Q: What does HSE06 give for the B–As complex (BGa–AsN) in GaN (net spin moment: 1 μB for charge +1, 0 μB for charge 0) (remark: such barriers missed their lab check, and real ones can be far lower)?
A: The classical capture barrier from the configuration-coordinate curves (electron capture at charge +1) is 1.13 eV, the Marcus capture barrier (electron capture at charge +1) is 1.53 eV and the Marcus capture barrier (hole capture at charge 0) is 0.00 eV.

Q: What does HISS give for a Pt dopant on an Al site (PtAl) in α-Al2O3 (net spin moment: 1 μB for charge -2, 0 μB for charge -3) (remark: one charge is never the lowest (negative U); such barriers missed their lab check, and real ones can be far lower)?
A: The classical capture barrier from the configuration-coordinate curves (electron capture at charge -2) is 0.11 eV and the Marcus capture barrier (electron capture at charge -2) is 0.08 eV.

Task: estimate the HISS result for the vacancy–Al complex (VGa–AlGa) in ZnGaInO4 (P2/m) (cation-ordered structure, total magnetic moment 0 μB for q = -1 and 1 μB for q = -2, metastable configuration at q = -1) (remark: one charge is never the lowest (negative U); a lower electronic state was found; one vibration describes it poorly; such barriers missed their lab check, and real ones can be far lower).
Answer: classical capture barrier from the configuration-coordinate curves (electron capture at charge -1) 0.62 eV and classical capture barrier from the configuration-coordinate curves (hole capture at charge -2) 0.44 eV

Task: estimate the DD-r²SCAN result for a Te dopant on an O site (TeO) in bixbyite In2O3 (Ia-3) (net spin moment: 0 μB for charge +4, 1 μB for charge +3) (remark: it has rearranged away from the named sites; one charge is never the lowest (negative U); the host also self-traps holes; such barriers missed their lab check, and real ones can be far lower).
Answer: classical capture barrier from the configuration-coordinate curves (hole capture at charge +3) 0.36 eV

Task: estimate the HISS result for a vacancy of Si next to interstitial H in beta-Si3N4 (P63/m) (net spin 1 μB at charge 0 and 0 μB at charge -1) (remark: from an extrapolated curve; such barriers missed their lab check, and real ones can be far lower).
Answer: classical capture barrier from the configuration-coordinate curves (hole capture at charge -1) 0.14 eV

Task: estimate the r²SCAN result for the Ta–Ba complex (TaHf–BaHf) in monoclinic HfO2 (net spin moment: 1 μB for charge -2, 2 μB for charge -3) (remark: the spin is unsure; the pair isn't bound at some charges; one charge would lose its carrier to a band; such barriers missed their lab check, and real ones can be far lower).
Answer: classical capture barrier from the configuration-coordinate curves (electron capture at charge -2) 0.28 eV

Task: estimate the DD-r²SCAN result for In on the P site (InP) in InP (net spin moment: 3 μB for charge +1, 2 μB for charge 0) (remark: from an extrapolated curve; such barriers missed their lab check, and real ones can be far lower).
Answer: classical capture barrier from the configuration-coordinate curves (electron capture at charge +1) 0.21 eV

Q: What does DD-r²SCAN give for O on As's site in zinc-blende GaAs (F-43m) (net spin 0 μB at charge +1 and 1 μB at charge 0) (remark: one charge is never the lowest (negative U); from an extrapolated curve; such barriers missed their lab check, and real ones can be far lower)?
A: The classical capture barrier from the configuration-coordinate curves (hole capture at charge 0) is 0.19 eV.

Task: estimate the HISS result for the vacancy–Ag complex (VO–AgZn) in ZnO (net spin moment: 0 μB for charge +1, 1 μB for charge 0) (remark: one charge is never the lowest (negative U); from an extrapolated curve; such barriers missed their lab check, and real ones can be far lower).
Answer: classical capture barrier from the configuration-coordinate curves (electron capture at charge +1) 0.01 eV, Marcus capture barrier (electron capture at charge +1) 0.01 eV and Marcus capture barrier (hole capture at charge 0) 0.27 eV

Q: What does HISS give for a vanadium dopant on a Ti site in rutile (TiO2) (net spin moment: 1 μB for charge 0, 2 μB for charge -1) (remark: depends on the cell's size; such barriers missed their lab check, and real ones can be far lower)?
A: The classical capture barrier from the configuration-coordinate curves (electron capture at charge 0) is 0.04 eV and the Marcus capture barrier (electron capture at charge 0) is 0.07 eV.

Task: estimate the r²SCAN result for Rh on Ga's site in β-Ga2O3 (C2/m) (on the Ga site with 6 O neighbours at a mean 2.00 Å, net spin 2 μB at charge +2 and 1 μB at charge +1) (remark: one charge would lose its carrier to a band; the host also self-traps holes; such barriers missed their lab check, and real ones can be far lower).
Answer: classical capture barrier from the configuration-coordinate curves (hole capture at charge +1) 0.18 eV and Marcus capture barrier (hole capture at charge +1) 0.18 eV

Task: estimate the DD-r²SCAN result for Pt on Si's site in 3C-SiC (F-43m) (net spin 0 μB at charge +2 and 1 μB at charge +1) (remark: the same atoms are lower as another defect; the carrier changes its orbital on the way; from an extrapolated curve; such barriers missed their lab check, and real ones can be far lower).
Answer: classical capture barrier from the configuration-coordinate curves (electron capture at charge +2) 1.95 eV